MnNiF$_{4}$ [Cmmm]
functional: RPBE
remark: doubtful
electron effective mass: 2.52 m₀

MgGeO$_{3}$ (magnesium metagermanate) [I4/mcm], pressurized to 2.5 GPa
functional: GGA-PBE
electron effective mass: 0.30 m₀

Mg$_{3}$ZnO$_{4}$ [R$\bar{3}$m], ε$_{biax}$ = -1% in the (0001) plane
functional: GGA-PBE
electron effective mass: 0.34 m₀

ScGaAl$_{2}$N$_{4}$ [P$\bar{4}$2m], sheared by +2.25% between the [001] and [100] axes
functional: GLLB-SC
electron effective mass: 0.30 m₀